First-principles data

r²SCAN+rVV10 gives La4CaAs5 (Immm) a reflectance (450 nm) of 27 %, a reflectance (550 nm) of 28 %, a reflectance (633 nm) of 27 % and a reflectance (650 nm) of 28 %.
r²SCAN gives Ba2Cu3AuSb4 (P-4m2) a reflectance (450 nm) of 49 %, a reflectance (550 nm) of 46 %, a reflectance (633 nm) of 38 % and a reflectance (650 nm) of 37 %.
r²SCAN gives PtIrZrMg (F-43m) a reflectance (450 nm) of 39 %, a reflectance (550 nm) of 38 %, a reflectance (633 nm) of 48 % and a reflectance (650 nm) of 52 %.
r²SCAN gives Al3CuLa2 (P6_3/mmc) a reflectance (450 nm) of 62 %, a reflectance (550 nm) of 65 %, a reflectance (633 nm) of 62 % and a reflectance (650 nm) of 61 %.
r²SCAN predicts that SnAgZr2 (P4/mmm) has a reflectance (450 nm) of 43 %, a reflectance (550 nm) of 44 %, a reflectance (633 nm) of 45 % and a reflectance (650 nm) of 46 %.
r²SCAN gives Ga5Cu2Y4 (P2/m) a reflectance (450 nm) of 50 %, a reflectance (550 nm) of 52 %, a reflectance (633 nm) of 55 % and a reflectance (650 nm) of 56 %.
r²SCAN predicts that CuTi2H2 (I4/mmm) has a reflectance (450 nm) of 41 %, a reflectance (550 nm) of 46 %, a reflectance (633 nm) of 51 % and a reflectance (650 nm) of 52 %.
r²SCAN gives Ga2Pt9Pd (P4/mmm) a reflectance (450 nm) of 60 %, a reflectance (550 nm) of 65 %, a reflectance (633 nm) of 65 % and a reflectance (650 nm) of 65 %.